Relaxed structures from a DFT study of the etch step (*O)2SiCl2 + HCl(g) → (*O)SiCl3 + *OH (HCl breaking the Si-O back bond; once the site has reacted with 1 HCl) on α-cristobalite SiO2(101) with 4.9 Cl per nm²

They can include metastable forms, forms that only their symmetry keeps from distorting, and reference structures, such as a clean host or a free molecule. Many lattices were held, and may come from another functional. Learned potentials proposed many of the starting structures, and made any amorphous part.

A slab (10 Cl, 10 H, 56 O and 32 Si atoms), relaxed in r2SCAN+rVV10 with the first 40 atoms held:
108
Lattice="12.8567 0 0 -2.0524 12.6918 0 0 0 25" pbc="T T F"
H 7.08 2.814 6
H 3.353 5.987 6
H -0.375 9.16 6
H 8.755 12.333 6
H 1.73 0.184 6.474
H 10.859 3.357 6.474
H 7.132 6.53 6.474
H 3.405 9.703 6.474
O 5.86 1.102 7.332
O 2.133 4.275 7.332
O 11.262 7.448 7.332
O 7.535 10.621 7.332
Si 6.589 2.542 7.355
Si 2.862 5.715 7.355
Si -0.866 8.888 7.355
Si 8.264 12.061 7.355
Si 2.254 0.295 7.843
O 9.267 0.518 7.774
Si 11.383 3.467 7.843
O 5.539 3.691 7.774
Si 7.656 6.64 7.843
O 1.812 6.864 7.774
Si 3.929 9.813 7.843
O 10.941 10.037 7.774
O 0 2.816 7.898
O 9.129 5.989 7.898
O 5.402 9.162 7.898
O 1.675 12.335 7.898
Si 5.232 0.017 8.345
O 2.383 1.84 8.29
Si 1.505 3.19 8.345
O 11.512 5.013 8.29
Si 10.634 6.363 8.345
O 7.785 8.186 8.29
Si 6.907 9.536 8.345
O 4.058 11.358 8.29
O 7.806 2.577 8.414
O 4.078 5.75 8.414
O 0.351 8.923 8.414
O 9.481 12.096 8.414
Si 9.102 1.716 8.849
Si 5.378 4.893 8.844
Si 1.65 8.067 8.84
Si 10.779 11.239 8.841
O 10.407 2.671 8.868
O 6.682 5.847 8.868
O 2.954 9.02 8.868
O -0.771 12.192 8.867
O 5.253 0.617 9.85
O 1.519 3.826 9.833
O 10.672 7.004 9.828
O 6.97 10.161 9.83
O 8.888 1.122 10.337
O 5.182 4.291 10.327
O 1.442 7.47 10.322
O 10.574 10.647 10.325
O 0.195 2.133 11.309
Si 0.956 3.56 11.322
O 9.358 5.334 11.326
Si 10.126 6.76 11.326
O 5.82 8.33 11.334
Si 6.411 9.842 11.306
Si 4.75 0.44 11.368
O 5.208 10.888 11.58
O 2.082 11.66 11.579
O 3.602 1.539 11.681
O -0.074 4.726 11.75
O 9.098 7.937 11.725
Si 9.513 1.306 11.813
Si 5.793 4.406 11.819
O 3.575 6.976 11.796
Si 2.093 7.622 11.791
O -0.145 10.208 11.797
Si -1.64 10.83 11.796
O 10.965 0.605 11.893
O 7.277 3.766 11.867
O 9.691 2.873 12.175
O 2.231 9.173 12.226
O -1.516 12.388 12.203
Si 12.472 1.013 12.319
Si 8.776 4.194 12.307
O 5.929 5.937 12.301
Si 5.073 7.294 12.311
O 5.968 0.736 12.385
O 2.177 3.598 12.382
O 11.358 6.8 12.372
O 7.624 9.992 12.375
Si 1.327 10.497 12.396
H 4.67 10.69 12.358
Si 3.465 2.718 12.786
O 4.793 3.627 12.809
Si -0.206 5.939 12.816
O 1.126 6.85 12.818
Si 8.929 9.133 12.809
O 10.253 10.058 12.829
O 8.556 0.581 12.902
Si 7.071 0.586 13.537
Cl 12.505 1.737 14.2
Cl 8.824 4.888 14.201
Cl 4.986 8.041 14.193
H 7.731 12.089 14.314
Cl 1.159 10.973 14.353
Cl 3.227 1.951 14.633
Cl 4.726 11.551 14.568
Cl -0.443 5.27 14.699
Cl 8.681 8.37 14.653
Cl 6.923 2.083 14.875
Cl 8.296 11.865 15.444

A slab (10 Cl, 10 H, 56 O and 32 Si atoms), relaxed in r2SCAN+rVV10 with the first 40 atoms held:
108
Lattice="12.8567 0 0 -2.0524 12.6918 0 0 0 25" pbc="T T F"
H 7.08 2.814 6
H 3.353 5.987 6
H -0.375 9.16 6
H 8.755 12.333 6
H 1.73 0.184 6.474
H 10.859 3.357 6.474
H 7.132 6.53 6.474
H 3.405 9.703 6.474
O 5.86 1.102 7.332
O 2.133 4.275 7.332
O 11.262 7.448 7.332
O 7.535 10.621 7.332
Si 6.589 2.542 7.355
Si 2.862 5.715 7.355
Si -0.866 8.888 7.355
Si 8.264 12.061 7.355
Si 2.254 0.295 7.843
O 9.267 0.518 7.774
Si 11.383 3.467 7.843
O 5.539 3.691 7.774
Si 7.656 6.64 7.843
O 1.812 6.864 7.774
Si 3.929 9.813 7.843
O 10.941 10.037 7.774
O 0 2.816 7.898
O 9.129 5.989 7.898
O 5.402 9.162 7.898
O 1.675 12.335 7.898
Si 5.232 0.017 8.345
O 2.383 1.84 8.29
Si 1.505 3.19 8.345
O 11.512 5.013 8.29
Si 10.634 6.363 8.345
O 7.785 8.186 8.29
Si 6.907 9.536 8.345
O 4.058 11.358 8.29
O 7.806 2.577 8.414
O 4.078 5.75 8.414
O 0.351 8.923 8.414
O 9.481 12.096 8.414
Si 9.106 1.719 8.845
Si 1.649 8.063 8.838
Si 10.775 11.24 8.836
O 10.403 2.684 8.863
Si 5.379 4.89 8.851
O 6.68 5.849 8.868
O 2.951 9.022 8.867
O -0.774 12.194 8.869
O 1.446 3.894 9.781
O 10.681 7.034 9.82
O 7.003 10.163 9.818
O 5.242 0.555 9.914
O 8.939 1.13 10.334
O 5.22 4.278 10.341
O 1.463 7.427 10.309
O 10.552 10.632 10.31
Si 1.18 3.684 11.345
O 9.56 5.264 11.317
Si 10.217 6.741 11.337
O 5.907 8.328 11.349
Si 6.453 9.848 11.292
O 11.343 0.845 11.403
Si 4.767 0.406 11.465
O 5.272 10.904 11.544
O 0.74 2.164 11.624
O 1.956 11.689 11.645
Si 9.796 1.253 11.702
O 7.42 3.796 11.745
O 3.658 6.97 11.72
Si 2.174 7.606 11.748
O -0.129 10.067 11.674
Si -1.585 10.768 11.746
O 3.716 1.587 11.847
Si 5.93 4.401 11.795
O 9.145 7.864 11.809
O 0.049 4.704 11.866
O 2.597 3.986 12.052
O 2.315 9.171 12.114
O 9.769 2.787 12.227
O -1.363 12.313 12.16
Si -0.152 0.993 12.26
Si 8.906 4.139 12.275
O 6.021 5.936 12.266
O 11.481 6.83 12.344
Si 5.138 7.274 12.287
O 7.698 10.018 12.341
Si 1.305 10.403 12.346
H 4.973 11.012 12.456
O 5.964 0.494 12.589
O 9.195 0.281 12.834
Si 3.586 2.923 12.755
O 1.238 6.87 12.835
Si 8.978 9.124 12.813
O 10.307 10.04 12.816
H 7.405 12.043 12.825
O 5.055 3.576 12.877
Si -0.105 5.976 12.857
Cl 8.886 4.927 14.143
Si 6.4 0.448 14.151
Cl 12.268 1.381 14.196
Cl 4.993 7.949 14.191
Cl 0.999 10.627 14.33
Cl 2.751 2.625 14.566
Cl 5.271 11.366 14.594
Cl 7.539 2.015 14.676
Cl 8.666 8.513 14.708
Cl -0.388 5.365 14.754
Cl 4.852 0.453 15.443

A slab (10 Cl, 10 H, 56 O and 32 Si atoms), relaxed in r2SCAN+rVV10 with the first 40 atoms held:
108
Lattice="12.8567 0 0 -2.0524 12.6918 0 0 0 25" pbc="T T F"
H 7.08 2.814 6
H 3.353 5.987 6
H -0.375 9.16 6
H 8.755 12.333 6
H 1.73 0.184 6.474
H 10.859 3.357 6.474
H 7.132 6.53 6.474
H 3.405 9.703 6.474
O 5.86 1.102 7.332
O 2.133 4.275 7.332
O 11.262 7.448 7.332
O 7.535 10.621 7.332
Si 6.589 2.542 7.355
Si 2.862 5.715 7.355
Si -0.866 8.888 7.355
Si 8.264 12.061 7.355
Si 2.254 0.295 7.843
O 9.267 0.518 7.774
Si 11.383 3.467 7.843
O 5.539 3.691 7.774
Si 7.656 6.64 7.843
O 1.812 6.864 7.774
Si 3.929 9.813 7.843
O 10.941 10.037 7.774
O 0 2.816 7.898
O 9.129 5.989 7.898
O 5.402 9.162 7.898
O 1.675 12.335 7.898
Si 5.232 0.017 8.345
O 2.383 1.84 8.29
Si 1.505 3.19 8.345
O 11.512 5.013 8.29
Si 10.634 6.363 8.345
O 7.785 8.186 8.29
Si 6.907 9.536 8.345
O 4.058 11.358 8.29
O 7.806 2.577 8.414
O 4.078 5.75 8.414
O 0.351 8.923 8.414
O 9.481 12.096 8.414
Si 9.102 1.716 8.85
Si 5.378 4.893 8.843
Si 1.65 8.067 8.84
Si 10.779 11.24 8.841
O 10.407 2.672 8.867
O 6.682 5.847 8.868
O 2.955 9.02 8.868
O -0.771 12.192 8.867
O 1.519 3.827 9.833
O 10.669 7.004 9.828
O 6.976 10.156 9.832
O 5.252 0.617 9.85
O 8.891 1.121 10.336
O 5.178 4.288 10.325
O 1.443 7.471 10.322
O 10.572 10.647 10.324
O 0.199 2.133 11.313
Si 0.958 3.561 11.323
O 9.356 5.331 11.328
Si 10.121 6.759 11.326
O 5.817 8.331 11.344
Si 6.405 9.843 11.304
Si 4.747 0.439 11.368
O 5.197 10.887 11.559
O 2.078 11.657 11.573
O 3.598 1.537 11.683
O 9.091 7.937 11.724
Si 9.512 1.301 11.815
Si 5.792 4.402 11.816
O -0.074 4.727 11.751
O 3.574 6.975 11.8
Si 2.092 7.623 11.792
O -0.149 10.203 11.797
Si -1.642 10.83 11.795
O 10.968 0.606 11.89
O 7.276 3.762 11.86
O 9.688 2.868 12.18
O 2.232 9.175 12.226
O -1.515 12.387 12.204
Si 12.474 1.013 12.321
Si 8.773 4.19 12.307
O 5.93 5.933 12.297
Si 5.072 7.289 12.316
H 4.606 10.658 12.288
O 5.962 0.728 12.389
O 2.18 3.602 12.381
O 11.354 6.801 12.371
O 7.617 10 12.378
Si 1.322 10.497 12.395
Si 3.465 2.717 12.786
O 4.795 3.624 12.808
Si -0.209 5.941 12.815
O 1.121 6.854 12.819
Si 8.923 9.134 12.805
O 10.246 10.06 12.827
O 8.552 0.567 12.889
Si 7.073 0.567 13.533
Cl 12.507 1.733 14.202
Cl 8.809 4.888 14.2
Cl 4.989 8.023 14.202
Cl 1.153 10.976 14.349
H 7.723 11.829 14.315
Cl 3.226 1.954 14.635
Cl 4.726 11.527 14.553
Cl -0.45 5.272 14.698
Cl 8.672 8.384 14.654
Cl 6.927 2.06 14.877
Cl 8.264 11.895 15.476

A slab (10 Cl, 10 H, 56 O and 32 Si atoms), relaxed in r2SCAN+rVV10 with the first 40 atoms held:
108
Lattice="12.8567 0 0 -2.0524 12.6918 0 0 0 25" pbc="T T F"
H 7.08 2.814 6
H 3.353 5.987 6
H -0.375 9.16 6
H 8.755 12.333 6
H 1.73 0.184 6.474
H 10.859 3.357 6.474
H 7.132 6.53 6.474
H 3.405 9.703 6.474
O 5.86 1.102 7.332
O 2.133 4.275 7.332
O 11.262 7.448 7.332
O 7.535 10.621 7.332
Si 6.589 2.542 7.355
Si 2.862 5.715 7.355
Si -0.866 8.888 7.355
Si 8.264 12.061 7.355
Si 2.254 0.295 7.843
O 9.267 0.518 7.774
Si 11.383 3.467 7.843
O 5.539 3.691 7.774
Si 7.656 6.64 7.843
O 1.812 6.864 7.774
Si 3.929 9.813 7.843
O 10.941 10.037 7.774
O 0 2.816 7.898
O 9.129 5.989 7.898
O 5.402 9.162 7.898
O 1.675 12.335 7.898
Si 5.232 0.017 8.345
O 2.383 1.84 8.29
Si 1.505 3.19 8.345
O 11.512 5.013 8.29
Si 10.634 6.363 8.345
O 7.785 8.186 8.29
Si 6.907 9.536 8.345
O 4.058 11.358 8.29
O 7.806 2.577 8.414
O 4.078 5.75 8.414
O 0.351 8.923 8.414
O 9.481 12.096 8.414
Si 9.101 1.718 8.846
Si 5.377 4.894 8.843
Si 1.649 8.067 8.842
Si 10.78 11.238 8.843
O 10.408 2.667 8.871
O 6.681 5.847 8.866
O 2.954 9.022 8.864
O -0.772 12.194 8.864
O 1.516 3.831 9.828
O 10.657 7.022 9.824
O 7.017 10.123 9.831
O 5.291 0.61 9.856
O 8.86 1.108 10.333
O 5.175 4.299 10.327
O 1.443 7.479 10.326
O 10.584 10.652 10.329
H 5.512 11.957 10.803
Si 0.964 3.651 11.333
Si 10.097 6.844 11.328
Si 6.389 10.013 11.315
Si 4.746 0.51 11.378
O 0.189 2.238 11.413
O 9.299 5.438 11.361
O 5.327 11.234 11.418
O 5.602 8.621 11.517
O 3.689 1.707 11.646
O 1.963 11.783 11.566
O -0.049 4.852 11.698
O 9.093 8.052 11.708
O 10.967 0.677 11.837
Si 9.512 1.371 11.802
Si 5.789 4.53 11.806
Si 2.069 7.695 11.801
Si -1.644 10.882 11.802
O 7.252 3.848 11.889
O 3.535 7.02 11.855
O -0.164 10.24 11.855
O 9.686 2.953 12.085
O 5.957 6.101 12.14
O -1.509 12.455 12.149
O 2.233 9.26 12.159
Si 12.458 1.055 12.335
Si 8.758 4.256 12.31
O 5.963 0.731 12.414
O 2.196 3.72 12.372
O 11.321 6.871 12.381
Si 5.018 7.394 12.376
O 7.607 10.114 12.375
Si 1.323 10.568 12.402
Si 3.496 2.856 12.777
Si -0.225 6.026 12.803
O 1.072 6.983 12.844
Si 8.901 9.24 12.8
O 8.561 0.696 12.906
O 4.787 3.822 12.851
O 10.222 10.168 12.851
Si 7.092 0.507 13.537
Cl 8.822 4.853 14.235
Cl 12.406 1.61 14.274
Cl 4.963 7.845 14.343
Cl 1.241 11.012 14.369
Cl 4.895 11.426 14.481
Cl 3.219 2.032 14.594
Cl -0.453 5.26 14.65
Cl 8.622 8.486 14.646
Cl 6.854 1.95 14.954
H 6.53 0.48 17.005
Cl 4.368 12.557 18.125

A slab (10 Cl, 10 H, 56 O and 32 Si atoms), relaxed in r2SCAN+rVV10 with the first 40 atoms held:
108
Lattice="12.8567 0 0 -2.0524 12.6918 0 0 0 25" pbc="T T F"
H 7.08 2.814 6
H 3.353 5.987 6
H -0.375 9.16 6
H 8.755 12.333 6
H 1.73 0.184 6.474
H 10.859 3.357 6.474
H 7.132 6.53 6.474
H 3.405 9.703 6.474
O 5.86 1.102 7.332
O 2.133 4.275 7.332
O 11.262 7.448 7.332
O 7.535 10.621 7.332
Si 6.589 2.542 7.355
Si 2.862 5.715 7.355
Si -0.866 8.888 7.355
Si 8.264 12.061 7.355
Si 2.254 0.295 7.843
O 9.267 0.518 7.774
Si 11.383 3.467 7.843
O 5.539 3.691 7.774
Si 7.656 6.64 7.843
O 1.812 6.864 7.774
Si 3.929 9.813 7.843
O 10.941 10.037 7.774
O 0 2.816 7.898
O 9.129 5.989 7.898
O 5.402 9.162 7.898
O 1.675 12.335 7.898
Si 5.232 0.017 8.345
O 2.383 1.84 8.29
Si 1.505 3.19 8.345
O 11.512 5.013 8.29
Si 10.634 6.363 8.345
O 7.785 8.186 8.29
Si 6.907 9.536 8.345
O 4.058 11.358 8.29
O 7.806 2.577 8.414
O 4.078 5.75 8.414
O 0.351 8.923 8.414
O 9.481 12.096 8.414
Si 9.101 1.716 8.849
Si 5.378 4.893 8.843
Si 1.65 8.068 8.84
Si 10.779 11.239 8.841
O 10.407 2.67 8.867
O 6.682 5.847 8.868
O 2.955 9.02 8.868
O -0.771 12.192 8.867
O 5.253 0.619 9.849
O 1.52 3.827 9.833
O 10.672 7.005 9.828
O 6.973 10.162 9.829
O 8.886 1.121 10.338
O 5.18 4.289 10.326
O 1.444 7.47 10.322
O 10.574 10.647 10.325
O 0.198 2.139 11.317
Si 0.959 3.566 11.323
O 9.353 5.342 11.33
Si 10.124 6.767 11.326
O 5.816 8.332 11.33
Si 6.409 9.843 11.303
Si 4.751 0.442 11.367
O 5.204 10.889 11.569
O 2.078 11.663 11.572
O 3.605 1.542 11.684
O -0.071 4.734 11.747
O 9.099 7.946 11.725
Si 9.515 1.311 11.81
Si 5.793 4.407 11.817
O 3.575 6.977 11.798
Si 2.094 7.625 11.791
O -0.147 10.207 11.799
Si -1.64 10.832 11.796
O 10.967 0.61 11.891
O 7.278 3.766 11.865
O 9.694 2.878 12.168
O 2.233 9.178 12.221
O -1.512 12.392 12.198
Si 12.475 1.014 12.321
Si 8.775 4.197 12.306
O 5.932 5.938 12.295
Si 5.074 7.295 12.31
H 4.66 10.689 12.342
O 5.972 0.732 12.383
O 2.182 3.606 12.379
O 11.358 6.805 12.371
O 7.618 9.993 12.376
Si 1.326 10.5 12.393
Si 3.467 2.723 12.787
O 4.796 3.631 12.811
Si -0.206 5.945 12.815
O 1.124 6.858 12.82
Si 8.926 9.141 12.811
O 10.249 10.067 12.831
O 8.563 0.587 12.907
Si 7.073 0.58 13.536
Cl 12.5 1.724 14.207
Cl 8.821 4.882 14.203
Cl 4.996 8.038 14.193
Cl 1.164 10.979 14.349
H 7.757 12.25 14.341
Cl 3.224 1.961 14.636
Cl 4.733 11.541 14.558
Cl -0.447 5.271 14.696
Cl 8.686 8.373 14.655
Cl 6.917 2.072 14.878
Cl 8.284 11.856 15.444

A slab (10 Cl, 10 H, 56 O and 32 Si atoms), relaxed in r2SCAN+rVV10 with the first 40 atoms held:
108
Lattice="12.8567 0 0 -2.0524 12.6918 0 0 0 25" pbc="T T F"
H 7.08 2.814 6
H 3.353 5.987 6
H -0.375 9.16 6
H 8.755 12.333 6
H 1.73 0.184 6.474
H 10.859 3.357 6.474
H 7.132 6.53 6.474
H 3.405 9.703 6.474
O 5.86 1.102 7.332
O 2.133 4.275 7.332
O 11.262 7.448 7.332
O 7.535 10.621 7.332
Si 6.589 2.542 7.355
Si 2.862 5.715 7.355
Si -0.866 8.888 7.355
Si 8.264 12.061 7.355
Si 2.254 0.295 7.843
O 9.267 0.518 7.774
Si 11.383 3.467 7.843
O 5.539 3.691 7.774
Si 7.656 6.64 7.843
O 1.812 6.864 7.774
Si 3.929 9.813 7.843
O 10.941 10.037 7.774
O 0 2.816 7.898
O 9.129 5.989 7.898
O 5.402 9.162 7.898
O 1.675 12.335 7.898
Si 5.232 0.017 8.345
O 2.383 1.84 8.29
Si 1.505 3.19 8.345
O 11.512 5.013 8.29
Si 10.634 6.363 8.345
O 7.785 8.186 8.29
Si 6.907 9.536 8.345
O 4.058 11.358 8.29
O 7.806 2.577 8.414
O 4.078 5.75 8.414
O 0.351 8.923 8.414
O 9.481 12.096 8.414
Si 5.376 4.891 8.843
Si 1.65 8.066 8.839
Si 10.781 11.239 8.843
Si 9.099 1.713 8.857
O 10.407 2.668 8.87
O 6.681 5.847 8.868
O 2.955 9.019 8.868
O -0.774 12.195 8.868
O 5.235 0.663 9.822
O 1.553 3.854 9.821
O 10.679 7.011 9.825
O 6.949 10.173 9.829
O 5.176 4.28 10.323
O 1.444 7.454 10.316
O 10.59 10.643 10.329
O 8.901 1.124 10.361
Si 4.74 0.407 11.338
O 0.378 2.103 11.309
Si 1.064 3.567 11.331
O 9.451 5.283 11.32
Si 10.173 6.73 11.33
O 5.813 8.331 11.309
Si 6.421 9.834 11.312
O 2 11.631 11.378
O 5.259 10.907 11.664
O 11.094 0.65 11.765
Si 9.613 1.286 11.803
O 3.619 1.495 11.77
O 7.33 3.766 11.782
Si 5.839 4.387 11.793
O -0.009 4.684 11.79
O 3.595 6.948 11.766
Si 2.12 7.609 11.774
O 9.123 7.875 11.77
O -0.138 10.129 11.826
Si -1.613 10.792 11.8
H 6.813 0.231 12.11
O 9.723 2.84 12.23
O 2.272 9.164 12.181
O -1.452 12.343 12.226
Si 12.584 1.001 12.283
Si 8.807 4.168 12.29
O 5.964 5.926 12.264
Si 5.09 7.272 12.281
Si 1.362 10.49 12.311
O 5.964 0.618 12.363
O 2.302 3.646 12.364
O 11.42 6.783 12.355
O 7.646 9.942 12.368
H 4.885 10.831 12.554
Si 3.547 2.721 12.823
O 4.902 3.589 12.823
Si -0.154 5.923 12.825
O 1.172 6.841 12.824
Si 8.95 9.097 12.819
O 10.265 10.032 12.83
O 8.744 0.475 12.916
Cl 12.548 1.743 14.162
Cl 8.752 4.903 14.169
Cl 5.006 8.009 14.169
Cl 1.349 11.083 14.246
Si 8.664 0.117 14.491
Cl 3.265 2.064 14.707
Cl -0.429 5.285 14.715
Cl 8.7 8.394 14.692
Cl 5.075 11.519 14.814
Cl 8.313 11.922 15.114
Cl 8.325 1.78 15.573

A slab (10 Cl, 10 H, 56 O and 32 Si atoms), relaxed in r2SCAN+rVV10 with the first 40 atoms held:
108
Lattice="12.8567 0 0 -2.0524 12.6918 0 0 0 25" pbc="T T F"
H 7.08 2.814 6
H 3.353 5.987 6
H -0.375 9.16 6
H 8.755 12.333 6
H 1.73 0.184 6.474
H 10.859 3.357 6.474
H 7.132 6.53 6.474
H 3.405 9.703 6.474
O 5.86 1.102 7.332
O 2.133 4.275 7.332
O 11.262 7.448 7.332
O 7.535 10.621 7.332
Si 6.589 2.542 7.355
Si 2.862 5.715 7.355
Si -0.866 8.888 7.355
Si 8.264 12.061 7.355
Si 2.254 0.294 7.843
O 9.266 0.518 7.774
Si 11.383 3.467 7.843
O 5.539 3.691 7.774
Si 7.656 6.64 7.843
O 1.812 6.864 7.774
Si 3.929 9.813 7.843
O 10.942 10.037 7.774
O 0 2.816 7.898
O 9.129 5.989 7.898
O 5.402 9.162 7.898
O 1.675 12.335 7.898
Si 5.232 0.017 8.345
O 2.383 1.84 8.29
Si 1.505 3.19 8.345
O 11.512 5.013 8.29
Si 10.634 6.363 8.345
O 7.785 8.186 8.29
Si 6.907 9.536 8.345
O 4.058 11.358 8.29
O 7.806 2.577 8.414
O 4.078 5.75 8.414
O 0.351 8.923 8.414
O 9.48 12.096 8.414
Si 5.376 4.893 8.841
Si 1.649 8.065 8.839
Si 10.78 11.239 8.843
Si 9.099 1.712 8.856
O 10.407 2.668 8.872
O 6.683 5.844 8.869
O 2.953 9.019 8.868
O -0.774 12.196 8.868
O 5.249 0.653 9.833
O 1.547 3.861 9.819
O 10.673 7.014 9.825
O 6.971 10.16 9.83
O 5.166 4.286 10.321
O 1.435 7.443 10.31
O 10.593 10.642 10.33
O 8.892 1.119 10.356
Si 4.671 0.397 11.315
O 0.387 2.118 11.324
Si 1.049 3.591 11.327
O 9.435 5.29 11.314
Si 10.148 6.744 11.325
O 5.756 8.359 11.297
Si 6.37 9.859 11.304
O 1.879 11.651 11.337
O 11.096 0.674 11.734
O 3.588 1.542 11.7
O 5.147 10.832 11.656
Si 9.604 1.286 11.797
O 7.313 3.783 11.784
Si 5.827 4.414 11.789
O -0.031 4.704 11.776
O 3.568 6.946 11.789
Si 2.098 7.611 11.773
O 9.095 7.893 11.75
Si -1.646 10.794 11.814
H 5.223 11.782 11.813
O -0.185 10.106 11.891
O 9.693 2.839 12.235
O 2.242 9.172 12.155
O -1.464 12.349 12.226
O 5.936 0.504 12.325
Si 12.576 1.01 12.279
Si 8.793 4.178 12.287
O 5.944 5.952 12.256
Si 5.064 7.299 12.289
Si 1.33 10.486 12.302
O 2.286 3.688 12.364
O 11.386 6.795 12.361
O 7.595 9.957 12.367
Si 3.529 2.746 12.784
O 4.893 3.596 12.814
Si -0.183 5.937 12.82
O 1.138 6.859 12.825
Si 8.898 9.11 12.805
O 10.205 10.057 12.83
O 8.778 0.432 12.909
H 5.83 0.184 13.232
Cl 12.511 1.734 14.167
Cl 8.74 4.926 14.162
Cl 4.996 8.015 14.181
Cl 1.409 11.118 14.23
Si 8.723 0.119 14.494
Cl 3.266 2.023 14.651
Cl -0.453 5.276 14.705
Cl 8.662 8.379 14.67
Cl 5.05 11.647 14.87
Cl 8.321 11.838 15.116
Cl 8.524 1.83 15.541
